First-principles data

clean (110) facet of W, reaction [C2H3O2]* + HfCl4 → Cl* + [C2H3O2]HfCl3* at a full inhibitor layer of acetic acid (bound by AcOH → C2H3O2* + ½ H2; 7.4 per nm²), less one molecule per cell,, 1.48 nm² cell, gas at 10 Pa by transition-state theory on optB88-vdW//r²SCAN+rVV10 (remark: not checked against measurements; the product can fall back, so it assumes a further step that takes 1 s; with estimated vibrations) -> log10 of the net rate per site in s⁻¹ at 150 °C, for this reaction in the absence of competing ones -21.1, log10 of the net rate per site in s⁻¹ at 250 °C, for this reaction in the absence of competing ones -19.8, log10 of the net rate per site in s⁻¹ at 350 °C, for this reaction in the absence of competing ones -18.8
clean (0001) facet of Ru, reaction H2 → H* + H*, 1.01 nm² cell, gas at 10 Pa by transition-state theory on optB88-vdW//r²SCAN+rVV10 (remark: r2SCAN+rVV10 missed its lab check on barriers; assumes that the H is carried off; the adsorbed molecule has a nearly broken bond) -> log10 of the net rate per site in s⁻¹ at 150 °C, for this reaction in the absence of competing ones 5.3, log10 of the net rate per site in s⁻¹ at 250 °C, for this reaction in the absence of competing ones 5.2, log10 of the net rate per site in s⁻¹ at 350 °C, for this reaction in the absence of competing ones 5.2, log10 of the net rate per site in s⁻¹ at 450 °C, for this reaction in the absence of competing ones 5.1
amorphous Si3N4 surface with 4.3 NH2 nm⁻² and 4.3 NH nm⁻², reaction [C5H7O2]* + HfCl4 → Cl* + [C5H7O2]HfCl3 at a full inhibitor layer of acetylacetone (enol) (bound by Hacac + NH2* → C5H7O2* + NH3; 3.4 per nm²), 1.16 nm² cell, gas at 10 Pa by transition-state theory on r²SCAN+rVV10 (remark: not checked against measurements; its edge-sharing tetrahedra may be unusually reactive; one patch of a glass that a learned potential made; the slab has a lower form; with estimated vibrations) -> log10 of the net rate per site in s⁻¹ at 150 °C, for this reaction in the absence of competing ones -25.6, log10 of the net rate per site in s⁻¹ at 250 °C, for this reaction in the absence of competing ones -18.8, log10 of the net rate per site in s⁻¹ at 350 °C, for this reaction in the absence of competing ones -16.0
methylated amorphous SiO2 (a model of SiOCH), with 2.8 Si-CH3 and 1.4 OH per nm², reaction [C4H9O3P]H* + MoCl5 → [C4H9O3P]MoCl4* + HCl at a full inhibitor layer of butylphosphonic acid (bound by BuPO3H2 + OH* → PC4H10O3* + H2O; 0.7 per nm²), 1.45 nm² cell, gas at 10 Pa by transition-state theory on rev-vdW-DF2//r²SCAN+rVV10 (remark: not checked against measurements; a chelated product may be lower; one patch of a glass that a learned potential made; the slab may have a lower form; with estimated vibrations) -> log10 of the net rate per site in s⁻¹ at 250 °C, for this reaction in the absence of competing ones 2.7, log10 of the net rate per site in s⁻¹ at 400 °C, for this reaction in the absence of competing ones 2.4, log10 of the net rate per site in s⁻¹ at 550 °C, for this reaction in the absence of competing ones 2.0
OH-terminated amorphous HfO2 (6.7 OH nm⁻²), reaction O-H* + Hf(NMe2)4 → O-Hf(NMe2)3* + HNMe2 (Hf(NMe2)4 = tetrakis(dimethylamido)hafnium) at a full inhibitor layer of hexamethyldisilazane (bound by SiMe3(NHSiMe3) + H* → SiC3H9* + SiC3H11N; 2.5 per nm²), 1.19 nm² cell, gas at 10 Pa by transition-state theory on HSE06-D3(BJ)//r²SCAN+rVV10 (remark: not checked against measurements; a surface atom is drawn up, over an unknown barrier; one patch of a glass that a learned potential made; the top may be a constrained point on the way into the layer; with estimated vibrations) -> log10 of the net rate per site in s⁻¹ at 150 °C, for this reaction in the absence of competing ones -13.6, log10 of the net rate per site in s⁻¹ at 250 °C, for this reaction in the absence of competing ones -12.1, log10 of the net rate per site in s⁻¹ at 350 °C, for this reaction in the absence of competing ones -11.0
clean (110) facet of Mo, reaction Hf(NMe2)4 → C8H23HfN4* + H* (by C-H scission; Hf(NMe2)4 = tetrakis(dimethylamido)hafnium) at a full inhibitor layer of ethanol (bound by EtOH → C2H5O* + ½ H2; 5.9 per nm²), less one molecule per cell,, 1.54 nm² cell, gas at 10 Pa by transition-state theory on rev-vdW-DF2//r²SCAN+rVV10 (remark: not checked against measurements; assumes that the H is carried off; the reference layer relaxed to a lower form; with estimated vibrations) -> log10 of the net rate per site in s⁻¹ at 150 °C, for this reaction in the absence of competing ones -13.8, log10 of the net rate per site in s⁻¹ at 250 °C, for this reaction in the absence of competing ones -12.4, log10 of the net rate per site in s⁻¹ at 350 °C, for this reaction in the absence of competing ones -11.4
bare TiN(100), reaction [C2H5O]* + MoO2Cl2 → Cl* + [C2H5O]MoO2Cl at a full inhibitor layer of ethanol (bound by EtOH → C2H5O* + ½ H2; 6.7 per nm²), 1.78 nm² cell, gas at 10 Pa by transition-state theory on rev-vdW-DF2//r²SCAN+rVV10 (remark: not checked against measurements; its electronic state is in doubt; the adsorbed precursor is ionized, so this holds only at about one per cell; with estimated vibrations) -> log10 of the net rate per site in s⁻¹ at 250 °C, for this reaction in the absence of competing ones -14.5, log10 of the net rate per site in s⁻¹ at 400 °C, for this reaction in the absence of competing ones -11.7, log10 of the net rate per site in s⁻¹ at 550 °C, for this reaction in the absence of competing ones -9.9
OH-terminated amorphous Al2O3 (7.2 OH nm⁻²), reaction HfCp2Cl2 → Hf(C5H5)2Cl* + Cl* (HfCp2Cl2 = dichlorobis(cyclopentadienyl)hafnium), 1.11 nm² cell, gas at 10 Pa by transition-state theory on ωB97M-V//r²SCAN+rVV10 (remark: r2SCAN+rVV10 missed its lab check on sticking probabilities; one patch of a glass that a learned potential made; the product can fall back, so it assumes a further step that takes 1 s; the product isn't quite the equation's; the slab has a lower form) -> log10 of the net rate per site in s⁻¹ at 150 °C, for this reaction in the absence of competing ones 0.6, log10 of the net rate per site in s⁻¹ at 250 °C, for this reaction in the absence of competing ones -0.4, log10 of the net rate per site in s⁻¹ at 350 °C, for this reaction in the absence of competing ones -2.6, log10 of the net rate per site in s⁻¹ at 450 °C, for this reaction in the absence of competing ones -4.3
OH-terminated amorphous TiO2 (4.1 OH nm⁻²), reaction O-H* + HfCl4 → O-HfCl3* + HCl at a full inhibitor layer of butylphosphonic acid (bound by BuPO3H2 + OH* → PC4H10O3* + H2O; 3.4 per nm²), less one molecule per cell,, 1.46 nm² cell, gas at 10 Pa by transition-state theory on optB88-vdW//r²SCAN+rVV10 (remark: not checked against measurements; from a constrained structure, not a true saddle; one patch of a glass that a learned potential made; the products lie above the transition state; the reference layer relaxed to a lower form; with estimated vibrations) -> log10 of the net rate per site in s⁻¹ at 150 °C, for this reaction in the absence of competing ones -12.9, log10 of the net rate per site in s⁻¹ at 250 °C, for this reaction in the absence of competing ones -7.7, log10 of the net rate per site in s⁻¹ at 350 °C, for this reaction in the absence of competing ones -5.9
clean (111) facet of Cu, reaction [C6H6N]* + Ru(EtCp)2 → EtCp* + [C6H6N]Ru(EtCp) (Ru(EtCp)2 = bis(ethylcyclopentadienyl)ruthenium) at a full inhibitor layer of aniline (bound by aniline → C6H6N* + ½ H2; 5.4 per nm²), less one molecule per cell,, 1.48 nm² cell, gas at 10 Pa by transition-state theory on r²SCAN+rVV10 (remark: not checked against measurements; a higher saddle may lie on the way; a surface atom is drawn up, over an unknown barrier; no saddle was found; the products lie above the transition state; with estimated vibrations) -> log10 of the net rate per site in s⁻¹ at 150 °C, for this reaction in the absence of competing ones -48.6, log10 of the net rate per site in s⁻¹ at 250 °C, for this reaction in the absence of competing ones -38.7, log10 of the net rate per site in s⁻¹ at 350 °C, for this reaction in the absence of competing ones -32.0
bare TiSi2(001) in the C54 phase, reaction HfCl4 → HfCl3* + Cl* at a full inhibitor layer of bis(dimethylamino)dimethylsilane (bound by SiMe2(NMe2)2 → SiC4H12N* + C2H6N*; 1.3 per nm²), less one molecule per cell,, 1.57 nm² cell, gas at 10 Pa by transition-state theory on rev-vdW-DF2//r²SCAN+rVV10 (remark: not checked against measurements; its electronic state is in doubt; no saddle was found; the product can fall back, so it assumes a further step that takes 1 s; the products lie above the transition state; the slab has a lower form; with estimated vibrations) -> log10 of the net rate per site in s⁻¹ at 150 °C, for this reaction in the absence of competing ones -2.2, log10 of the net rate per site in s⁻¹ at 250 °C, for this reaction in the absence of competing ones -1.7, log10 of the net rate per site in s⁻¹ at 350 °C, for this reaction in the absence of competing ones -1.5
amorphous Si2N2O (1.7 NH2/nm², 3.4 OH/nm², 3.4 NH/nm²), reaction N-H* + SiH4 → N-SiH3* + H2, 1.18 nm² cell, gas at 10 Pa by transition-state theory on r²SCAN+rVV10 (remark: this method missed its lab check on sticking probabilities; its edge-sharing tetrahedra may be unusually reactive; one patch of a glass that a learned potential made; the slab has a lower form; with estimated vibrations) -> log10 of the net rate per site in s⁻¹ at 150 °C, for this reaction in the absence of competing ones -13.8, log10 of the net rate per site in s⁻¹ at 250 °C, for this reaction in the absence of competing ones -11.1, log10 of the net rate per site in s⁻¹ at 350 °C, for this reaction in the absence of competing ones -9.2, log10 of the net rate per site in s⁻¹ at 450 °C, for this reaction in the absence of competing ones -7.8
amorphous WO3 with an OH density of 4.1 nm⁻², as a model of native W oxide, reaction O-H* + HfCl4 → O-HfCl3* + HCl at a full inhibitor layer of acetic acid (bound by AcOH + OH* → C2H3O2* + H2O; 3.4 per nm²), less one molecule per cell,, 1.46 nm² cell, gas at 10 Pa by transition-state theory on r²SCAN+rVV10 (remark: not checked against measurements; a structure isn't fully relaxed; one patch of a glass that a learned potential made; other bonds change too; with estimated vibrations) -> log10 of the net rate per site in s⁻¹ at 150 °C, for this reaction in the absence of competing ones 2.3, log10 of the net rate per site in s⁻¹ at 250 °C, for this reaction in the absence of competing ones 3.9, log10 of the net rate per site in s⁻¹ at 350 °C, for this reaction in the absence of competing ones 3.9
Si(100)-(2×1), with one H on each dimer atom, reaction MoCp2H2 → MoH(C5H5)2* + H* (opening one of the surface's Si-Si bonds; MoCp2H2 = bis(cyclopentadienyl)dihydridomolybdenum), 1.18 nm² cell, gas at 10 Pa by transition-state theory on r²SCAN+rVV10 (remark: this method missed its lab check on sticking probabilities; the product can fall back, so it assumes a further step that takes 1 s) -> log10 of the net rate per site in s⁻¹ at 150 °C, for this reaction in the absence of competing ones -13.5, log10 of the net rate per site in s⁻¹ at 250 °C, for this reaction in the absence of competing ones -11.2, log10 of the net rate per site in s⁻¹ at 350 °C, for this reaction in the absence of competing ones -10.8, log10 of the net rate per site in s⁻¹ at 450 °C, for this reaction in the absence of competing ones -11.1